DFT results

## Pd6Ag2B (Fm-3m)
r2SCAN results
energy of formation: -0.20 eV/atom

## VW3C4 (Fmm2)
RPA@PBEsol results
remark: doubtful: it includes the strain energy of another functional's geometry
energy of formation: -0.18 eV/atom

## LaY5As6 (C2/m)
BEEF-vdW results
remark: doubtful: it includes the strain energy of another functional's geometry
energy of formation: -1.53 eV/atom

## Zr2O (P-3m1)
r2SCAN+rVV10 results
energy of formation: -1.97 eV/atom

## MgRu2Al3 (P4/mmm)
r2SCAN results
energy of formation: -0.57 eV/atom

## Pb6SnS7 (R-3)
MS0 results
remark: doubtful: it includes the strain energy of another functional's geometry
energy of formation: -0.47 eV/atom

## Sc4CoSb (C2/c)
PBEsol results
energy of formation: -0.53 eV/atom

## ScTiNi4AlGa (Imm2)
r2SCAN results
energy of formation: -0.56 eV/atom

## Y2ScGe2 (P4/mbm)
HSE06 results
remark: doubtful: it includes the strain energy of another functional's geometry
energy of formation: -0.96 eV/atom

## Ru4RhNi (P3m1)
PET-OMat-S (machine-learned potential) results
energy of formation: 0.06 eV/atom

## Co3Cu4Ni (Pm)
r2SCAN results
remark: doubtful: it includes the strain energy of another functional's geometry
energy of formation: 0.12 eV/atom

## TiPd4 (I4/m)
PET-OMAD-S (machine-learned potential) results
energy of formation: -0.53 eV/atom

## ordered BiSe0.5S1.5 (Cm)
rev-vdW-DF2 results
energy of formation: -0.39 eV/atom

## Ni4AgPdSn8 (C2/m)
r2SCAN results
energy of formation: -0.19 eV/atom

## ordered Sn0.5Ge0.5 (P63mc)
PBEsol results
energy of formation: 0.04 eV/atom

## IrPdSi2 (Pmc21)
r2SCAN results
energy of formation: -0.67 eV/atom

## Sc2Pt4Zn3 (C2/m)
r2SCAN results
energy of formation: -0.92 eV/atom

## In2GaAlTe4 (C2)
WC results
remark: doubtful: it includes the strain energy of another functional's geometry
energy of formation: -0.24 eV/atom

## AgCdGaSe3 (Cc)
PBEsol results
energy of formation: -0.44 eV/atom

## CsTl2NbTe4 (I-42m)
LDA results
remark: doubtful: it includes the strain energy of another functional's geometry
energy of formation: -0.42 eV/atom

## Y6PSb5 (C2/m)
HSE06 results
remark: doubtful: it includes the strain energy of another functional's geometry
energy of formation: -1.45 eV/atom

## Al2TaNbO8 (Cm)
PBEsol results
energy of formation: -2.95 eV/atom

## Ag3PtAlGa (Pm)
SevenNet-l3i5 (machine-learned potential) results
energy of formation: -0.25 eV/atom

## Pb2Ge8SeS3Te6 (Cm)
PBEsol results
energy of formation: -0.20 eV/atom

## Pt12Ni3Cu (P4/mmm)
AM05 results
remark: doubtful: it includes the strain energy of another functional's geometry
energy of formation: -0.07 eV/atom

## Ti5Co6Cu (Immm)
PET-OMat-S (machine-learned potential) results
energy of formation: -0.35 eV/atom

## Ba2ZnNAs (P21/m)
r2SCAN+D3(BJ)-ATM+SOC results
remark: doubtful: it includes the strain energy of another functional's geometry
energy of formation: -0.96 eV/atom

## InSiTe3 (C2/m)
MACE-MPA-0+D3(BJ) (machine-learned potential) results
energy of formation: -0.20 eV/atom

## RuCuAl2 (Fm-3m)
MACE-MPA-0 (machine-learned potential) results
energy of formation: -0.47 eV/atom

## TaTiCo6 (Pmm2)
PBEsol results
energy of formation: -0.21 eV/atom

## Eu2Rh2Al8Si3Ge (I4mm)
PBEsol results
energy of formation: -0.62 eV/atom

## Ba3SrIn4P4 (I4mm)
PET-MAD-S 1.6 (machine-learned potential) results
energy of formation: -0.84 eV/atom